bare (10-10) face of GaN, Si atom (in C2H6ClSi; bonded to 2 C and Cl, and to N of the surface) of reacted SiMe3Cl (split into C2H6ClSi (on Ga and N) and CH3 (on Ga)), adsorption density 1.01 nm⁻² / r²SCAN ΔSCF on r²SCAN+rVV10 geometries (remark: not checked against measurements; other products may be lower) / Si 2p3/2 binding energy shift relative to Si bonded to 3 C and one Cl in gas-phase SiMe3Cl -0.17 eV / initial-state part of the Si 2p3/2 shift (relative to Si bonded to 3 C and Cl in gaseous SiMe3Cl) 1.30 eV / final-state (screening) part of the Si 2p3/2 shift (relative to Si bonded to 3 C and Cl in gaseous SiMe3Cl) -1.47 eV
gas-phase dissociative ionization e⁻ + RuCp(SiH3)(CO) → Ru(SiH3)(CO) + Cp⁺ + 2 e⁻ / PBE0-D3(BJ)//ωB97X-D3(BJ) (remark: not checked against measurements) / Eth (thermochemical, 0 K) 12.40 eV
magnesium at the Σ13 (510)[001] symmetric tilt boundary of body-centered cubic Mo, one solute per 0.76 nm² of boundary area / DFT-r2SCAN (remark: this method missed its lab check) / segregation energy at the preferred site with respect to the substitutional position in bulk Mo (negative = exothermic) -0.81 eV
ZrO2:Dy (Pca2₁, 18.8% cation-site substitution, 4.69% of O sites vacant for charge balance), zero stress, single Zr26Dy6O61 SQS, single domain, axis 1 ∥ long axis, axis 3 ∥ P (fluorite reference) / DFT-HSE06 (remark: not checked against measurements; the polar phase is strongly distorted; a more distorted form of the stress-free polar phase is lower) / elastic modulus C11 297 GPa / elastic modulus C22 375 GPa / elastic modulus C33 377 GPa / elastic modulus C23 127 GPa / elastic modulus C13 91 GPa / elastic modulus C12 117 GPa
interstitial H near the interface of Si2N2O on Si(001), 4.3 Å into the amorphous Si2N2O from interface 2, bonded to 1 N at charge +1, bonded to 2 Si at charge -1 / DFT-r2SCAN (remark: one site in one model; one charge is only metastable; its depth differs with its charge; the same calculation in HSE06 missed its lab check) / thermodynamic charge-state transition energy (+1/-1) from the top of the silicon valence band 0.89 eV
gaseous AsO(OH)2, name: dihydroxooxoarsenic / ωB97M-V without VV10//ωB97X-D3(BJ) (remark: not checked against measurements) / α_iso (static, electronic) 6.68 Å^3
one added water molecule (whole or as two hydroxyls) in amorphous InGaZnO4 of low density (4.75 g/cm³), at a site beside a void where it rests at charge 0 as two hydroxyls, with O bonded to Zn at 2.01 Å, In at 2.29 Å, In at 2.30 Å, and O bonded to Ga at 1.91 Å, In at 2.35 Å / DFT-HSE06 (remark: a learned potential made the glass; not checked against measurements, and a related check on crystals missed; one site in one model) / energy change on splitting the molecule into two hydroxyl groups -0.62 eV
a-SiO2, 1.4 free OH per square nanometre, ligand transfer O* + CCl4 → O-CCl3* + Cl*, which hands Cl to a top Si atom (originally bonded to 4 O), lateral cell area of 1.45 nm² / RPBE//r²SCAN+rVV10 (remark: not checked against measurements; one patch of a glass that a learned potential made; the saddle may be that of another motion; the site is in a strained three-membered ring; the surface is metastable, as it has a lower form) / activation energy from the adsorbed state 2.39 eV / energy of the TS referenced to the separated reactants 2.74 eV / reverse activation energy 3.14 eV / effective barrier, defined as the largest rise from any state to a later state 2.74 eV
gaseous RhBr(CO)2, name: bromodicarbonylrhodium / ωB97M-V without VV10//ωB97X-D3(BJ) / μ_tot 3.17 D
clean W(110), reaction Mo(cht)(CO)3 → C10H7MoO3* + H* (by C-H scission; Mo(cht)(CO)3 = tricarbonyl(cycloheptatriene)molybdenum) at a full inhibitor layer of (dimethylamino)trimethylsilane (bound by SiMe3(NMe2) → SiC5H14N* + ½ H2; 2.0 per nm²), at a gas pressure of 10 Pa, in a 1.48 nm² simulation cell / transition-state theory on rev-vdW-DF2//r²SCAN+rVV10 (remark: not checked against measurements; the inhibitors move aside, over an unknown barrier; with estimated vibrations) / Arrhenius activation energy referenced to the adsorbed state at 250 °C 1.23 eV / log10 of the rate constant from the adsorbed state in s⁻¹ at 250 °C -2.5 / log10(k_rev/s⁻¹) at 250 °C 4.1 / log10 of the reaction probability at 250 °C -16.3
bare Ru(0001), tetrakis(dimethylamido)hafnium adsorbed on a full inhibitor layer of 3-hexyne (bound by hexyne → C6H9* + ½ H2; 3.2 per nm²), 1.57 nm² cell, gas at 10 Pa / transition-state theory on r²SCAN+rVV10 (remark: not checked against measurements; with estimated vibrations) / log₁₀ of the equilibrium fractional surface coverage of the undissociated molecule at 250 °C, reactions excluded -7.6
baddeleyite (zirconium(IV) oxide), Ba incorporated on the Zr sublattice (Ba_Zr) / DD-RSH-CAM / ε(-/2-) − Ev 2.29 eV / Ec − ε(-/2-) 4.00 eV